amorphous GaZnO_x (Ga/Zn = 5/1), Zn atom (neighbours O at 1.96, 1.98, 2.01 and 2.03 Å; nearest metal Zn at 3.06 Å; 2.44 Å from the defect) at interstitial H (charge 0; as unbonded H; nearest metals Zn at 2.4 Å, Ga at 2.6 Å, Ga at 2.7 Å, Ga at 2.7 Å and Ga at 2.8 Å)
functional: LAK on r2SCAN geometries
remark: a learned potential made the glass; the isotropic part lacks core polarization; this form is never the stable one in HSE06
⁶⁷Zn isotropic hf coupling: -11.1 MHz
principal ⁶⁷Zn hyperfine coupling constant of smallest magnitude: -10.7 MHz
intermediate-magnitude principal value of the ⁶⁷Zn hyperfine tensor: -11.3 MHz
principal ⁶⁷Zn HFCC (largest in magnitude): -11.4 MHz

amorphous InZnO_x (In/Zn = 1/2), Zn atom (neighbours O at 1.90, 1.91 and 1.94 Å; nearest metal In at 2.97 Å; 1.89 Å from the defect) at an O vacancy with one H 2.0 Å away (charge 0; as H on metal; the missing O was bonded to 2 In and 2 Zn; the metals nearest to the vacant site are Zn at 1.9 Å, In at 2.0 Å, In at 2.2 Å, Zn at 3.0 Å and Zn at 3.3 Å)
functional: r2SCAN
remark: not checked against measurements; a learned potential made the glass; it may ionize in a larger cell; the isotropic part lacks core polarization; this form is never the stable one in HSE06
⁶⁷Zn isotropic hf coupling: 62.5 MHz
principal ⁶⁷Zn hyperfine coupling constant of smallest magnitude: 55.9 MHz
intermediate-magnitude principal value of the ⁶⁷Zn hyperfine tensor: 57.9 MHz
principal ⁶⁷Zn HFCC (largest in magnitude): 73.7 MHz

amorphous phase of In-Ga-Zn-O with 1:1:4 cation stoichiometry, Zn atom (neighbours O at 1.93, 1.96 and 2.01 Å; H at 1.75 Å; nearest metal Ga at 2.94 Å; 1.75 Å from the defect) at an O vacancy holding one H (charge 0; as H on metal; the missing O was bonded to 1 Ga and 2 Zn; nearest metals Ga at 1.9 Å, Zn at 2.0 Å, Zn at 2.3 Å, In at 2.8 Å and Zn at 3.5 Å)
functional: r2SCAN
remark: not checked against measurements; a learned potential made the glass; it may ionize in a larger cell; the isotropic part lacks core polarization; this form is never the stable one in HSE06
⁶⁷Zn isotropic hf coupling: 8.3 MHz
principal ⁶⁷Zn hyperfine coupling constant of smallest magnitude: 7.3 MHz
intermediate-magnitude principal value of the ⁶⁷Zn hyperfine tensor: 7.9 MHz
principal ⁶⁷Zn HFCC (largest in magnitude): 9.8 MHz

amorphous phase of In-Ga-Zn-O with 1:2:1 cation stoichiometry, Zn atom (neighbours O at 1.94, 1.97, 2.01 and 2.05 Å; nearest metal In at 2.96 Å; 4.78 Å from the defect) at an O vacancy with two H 2.4 and 2.7 Å away (charge +1; as H2; the missing O was bonded to 1 In, 1 Ga and 1 Zn; the metals nearest to the vacant site are Ga at 2.0 Å, Zn at 2.0 Å, In at 2.9 Å, Ga at 3.1 Å and Ga at 3.2 Å)
functional: HSE06 on r2SCAN geometries
remark: not checked against measurements; a learned potential made the glass; the isotropic part lacks core polarization; this form is never the stable one in HSE06
⁶⁷Zn isotropic hf coupling: 10.8 MHz
principal ⁶⁷Zn hyperfine coupling constant of smallest magnitude: 10.2 MHz
intermediate-magnitude principal value of the ⁶⁷Zn hyperfine tensor: 10.5 MHz
principal ⁶⁷Zn HFCC (largest in magnitude): 11.8 MHz

amorphous GaZnO_x (Ga/Zn = 1/5), Zn atom (neighbours O at 1.92, 1.96, 1.99 and 2.10 Å; nearest metal Zn at 2.77 Å; 4.54 Å from the defect) at an O vacancy with one H 3.4 Å away (charge 0; as H on metal; the missing O was bonded to 1 Ga and 3 Zn; the metals nearest to the vacant site are Ga at 1.6 Å, Zn at 1.9 Å, Zn at 2.4 Å, Zn at 2.5 Å and Zn at 3.3 Å)
functional: HSE06 on r2SCAN geometries
remark: not checked against measurements; a learned potential made the glass; the structure isn't a minimum in HSE06; the isotropic part lacks core polarization; this form is never the stable one in HSE06
⁶⁷Zn isotropic hf coupling: 8.3 MHz
principal ⁶⁷Zn hyperfine coupling constant of smallest magnitude: 7.4 MHz
intermediate-magnitude principal value of the ⁶⁷Zn hyperfine tensor: 7.6 MHz
principal ⁶⁷Zn HFCC (largest in magnitude): 9.9 MHz

amorphous In-Ga-Zn oxide (In:Ga:Zn = 1:1:2), Zn atom (neighbours O at 1.87, 1.90 and 1.96 Å; nearest metal In at 2.80 Å; 2.21 Å from the defect) at an O vacancy with one H 3.1 Å away (charge 0; as H on metal; the missing O was bonded to 2 Ga and 1 Zn; the metals nearest to the vacant site are In at 1.9 Å, Zn at 2.2 Å, Ga at 2.7 Å, In at 3.0 Å and Ga at 3.1 Å)
functional: HSE06 on r2SCAN geometries
remark: not checked against measurements; a learned potential made the glass; it may ionize in a larger cell; the isotropic part lacks core polarization; this form is never the stable one in HSE06
⁶⁷Zn isotropic hf coupling: 56.6 MHz
principal ⁶⁷Zn hyperfine coupling constant of smallest magnitude: 50.7 MHz
intermediate-magnitude principal value of the ⁶⁷Zn hyperfine tensor: 52.4 MHz
principal ⁶⁷Zn HFCC (largest in magnitude): 66.7 MHz

amorphous Ga-Zn oxide (Ga:Zn = 1:2), Zn atom (neighbours O at 1.93, 1.98 and 2.02 Å; H at 1.69 Å; nearest metal Zn at 2.86 Å; 1.69 Å from the defect) at an O vacancy holding one H (charge 0; as H on metal; the missing O was bonded to 1 Ga and 2 Zn; nearest metals Zn at 1.2 Å, Ga at 1.7 Å, Zn at 2.5 Å, Zn at 3.3 Å and Ga at 3.4 Å)
functional: LAK on r2SCAN geometries
remark: not checked against measurements; a learned potential made the glass; it may ionize in a larger cell; the isotropic part lacks core polarization; this form is never the stable one in HSE06
⁶⁷Zn isotropic hf coupling: 74.1 MHz
principal ⁶⁷Zn hyperfine coupling constant of smallest magnitude: 66.6 MHz
intermediate-magnitude principal value of the ⁶⁷Zn hyperfine tensor: 68.8 MHz
principal ⁶⁷Zn HFCC (largest in magnitude): 86.8 MHz

amorphous GaZnO_x (Ga/Zn = 1/1), Zn atom (neighbours O at 1.94, 1.98, 2.13 and 2.14 Å; nearest metal Zn at 2.65 Å; 5.09 Å from the defect) at an O vacancy holding one H (charge 0; as H on metal; the missing O was bonded to 2 Ga and 1 Zn; nearest metals Ga at 1.9 Å, Ga at 2.0 Å, Zn at 3.4 Å, Ga at 3.7 Å and Ga at 3.7 Å)
functional: r2SCAN
remark: not checked against measurements; a learned potential made the glass; the isotropic part lacks core polarization; this form is never the stable one in HSE06
⁶⁷Zn isotropic hf coupling: 108 MHz
principal ⁶⁷Zn hyperfine coupling constant of smallest magnitude: 100 MHz
intermediate-magnitude principal value of the ⁶⁷Zn hyperfine tensor: 103 MHz
principal ⁶⁷Zn HFCC (largest in magnitude): 122 MHz

am-InGaZnO4, Zn atom (neighbours O at 1.97, 1.97, 1.99 and 1.99 Å; nearest metal Zn at 2.84 Å; 4.66 Å from the defect) at an O vacancy holding one H (charge 0; as H on metal; the missing O was bonded to 1 In, 1 Ga and 2 Zn; nearest metals Ga at 2.0 Å, Zn at 2.2 Å, In at 2.3 Å, Zn at 2.4 Å and In at 3.5 Å)
functional: LAK on r2SCAN geometries
remark: not checked against measurements; a learned potential made the glass; it may ionize in a larger cell; the isotropic part lacks core polarization; this form is never the stable one in HSE06
⁶⁷Zn isotropic hf coupling: 25.2 MHz
principal ⁶⁷Zn hyperfine coupling constant of smallest magnitude: 24.4 MHz
intermediate-magnitude principal value of the ⁶⁷Zn hyperfine tensor: 24.5 MHz
principal ⁶⁷Zn HFCC (largest in magnitude): 26.7 MHz

amorphous GaZnO_x (Ga/Zn = 2/1), Zn atom (neighbours O at 1.96, 1.99 and 2.36 Å; nearest metal Zn at 2.86 Å; 1.81 Å from the defect) with the most spin in its sphere at an O vacancy (charge +1; the missing O was bonded to 2 Ga and 2 Zn; nearest metals Zn at 1.8 Å, Zn at 1.8 Å, Ga at 2.1 Å, Ga at 2.4 Å and Ga at 3.5 Å)
functional: r2SCAN
remark: not checked against measurements; a learned potential made the glass; the isotropic part lacks core polarization; this form is never the stable one in HSE06
⁶⁷Zn isotropic hf coupling: 466 MHz
principal ⁶⁷Zn hyperfine coupling constant of smallest magnitude: 455 MHz
intermediate-magnitude principal value of the ⁶⁷Zn hyperfine tensor: 459 MHz
principal ⁶⁷Zn HFCC (largest in magnitude): 484 MHz